DFT results

r²SCAN+rVV10 run on H/Si(100)-(2×1) (1 ML, one H per dimer atom), Ni atom (in C5H5Ni; bonded to 5 C, and to 3 Si of the surface) of the adsorbed product of the step Si-H* + NiCp2 → Si-Ni(C5H5)* + CpH, at a coverage of 0.85/nm² (remark: the product may have lower forms) finished: shortest bond length Ni-C = 2.08 Å, longest bond length Ni-C = 2.16 Å, shortest bond length Ni-Si (to the surface) = 2.25 Å, longest bond length Ni-Si (to the surface) = 2.34 Å, height above the adsorbate-free surface's top heavy atom = 1.0 Å